Calculated properties

Crystal & Space group & System & observed & Theory & Remark & Static dielectric constant \\
\hline
RbAlS2 & C2/c & - & - & r2SCAN & - & 7.4 \\
cubic antiperovskite Na$_{3}$TeH & - & - & - & PBEsol & - & 12.3 \\
GaP & P42/mnm & - & GaP (cubic, F-43m): static permittivity 11.1 & r2SCAN+D3(BJ)-ATM & - & 10.7 \\
CaSnO$_{3}$ & R$\bar{3}$ & -1% biaxial strain in the (0001) plane & unstrained CaSnO3 (Pnma): static permittivity 14 (ceramic) & PBEsol & - & 10.7 \\
Cs$_{3}$RbAu$_{2}$P$_{2}$ & Pm & -1.5% biaxial strain in the (001) plane & - & PBEsol & doubtful & 14.1 \\
BaSr$_{2}$Zn$_{3}$O$_{6}$ & C2 & - & - & PBEsol & - & 13.0 \\
ScSF & P4/nmm & - & - & GAM & doubtful & 30.9 \\
Sr$_{2}$Ti$_{2}$SnO$_{8}$ & C2/m & - & - & PBEsol & - & 41.2 \\
LiCdInSe$_{3}$ & Cm & +2.4% biaxial strain in the (001) plane & - & PBEsol & doubtful & 10.2 \\
Li2HgSiS3Te & Cm & - & - & PBEsol & doubtful & 11.7 \\
Ca$_{2}$SeF$_{2}$ & P$\bar{3}$m1 & - & - & PBEsol & - & 9.9 \\
CaCdZn2S4 & Amm2 & -1.5% uniaxial strain along [100] & - & PBEsol & - & 9.0 \\